First-principles data

Compound  Functional  Result
R32 Ni3S2(10-11) on Fm-3m YN(100)  r²SCAN+rVV10  shortest film–substrate distance 1.89 Å; interface dipole (ID) 1.48 eV
tetragonal Si3Ge(110) [diamond structure (100)]/cubic Si(100) interface, coincidence cell 2  r²SCAN+rVV10  shortest film–substrate distance 2.26 Å
P6/mmm HfB2(10-11) on P63/mmc BaAgSb(10-10)  r²SCAN+rVV10  shortest film–substrate distance 2.25 Å; interface dipole (ID) 0.850 eV
cubic TiN(100)/tetragonal BaCu2O2(001) interface  r²SCAN+rVV10  shortest film–substrate distance 1.85 Å; interface dipole (ID) 0.954 eV
cubic Au(110)/orthorhombic Cu2MgSiS4(010) interface  r²SCAN+rVV10  shortest film–substrate distance 2.48 Å; interface dipole (ID) 0.292 eV
cubic LaPt2(110)/orthorhombic La3TaO7(001) interface  r²SCAN+rVV10  shortest film–substrate distance 2.26 Å
monoclinic CuAl(001)/SnSe(010) (Cmcm) interface  r²SCAN+rVV10  shortest film–substrate distance 2.46 Å; interface dipole (ID) 0.441 eV
cubic Al(100)/tetragonal CdZnTe2(001) [zincblende (100)] interface  r²SCAN+rVV10  shortest film–substrate distance 2.61 Å; interface dipole (ID) -0.164 eV
Fm-3m Cu(111) on Fmmm Rb2P3(111)  r²SCAN+rVV10  shortest film–substrate distance 2.29 Å; interface dipole (ID) 2.74 eV
hexagonal SrPd5(10-10)/tetragonal AgGaSe2(110) interface  r²SCAN+rVV10  shortest film–substrate distance 2.37 Å; interface dipole (ID) 0.397 eV
cubic NiSi2(111)/orthorhombic Ca3AsN(100) interface, coincidence cell 4  r²SCAN+rVV10  shortest film–substrate distance 1.71 Å; interface dipole (ID) 2.73 eV
hexagonal Nd(0001)/rhombohedral InGaZnO4(11-20) interface  r²SCAN+rVV10  shortest film–substrate distance 2.24 Å; interface dipole (ID) -0.667 eV
P63/mmc Mg(0001) on F-43m ScPtSb(100), fit 3  r²SCAN+rVV10  shortest film–substrate distance 2.54 Å; interface dipole (ID) -0.200 eV
cubic SrHg(100)/tetragonal InPS4(100) interface  r²SCAN+rVV10  shortest film–substrate distance 2.81 Å; interface dipole (ID) -2.28 eV
Fm-3m Cu(100) on P4/nmm Ba2OTe(001)  r²SCAN+rVV10  shortest film–substrate distance 2.94 Å; interface dipole (ID) 2.17 eV
tetragonal In(101)/tetragonal Bi2OS2(001) interface  r²SCAN+rVV10  shortest film–substrate distance 3.03 Å; interface dipole (ID) -0.116 eV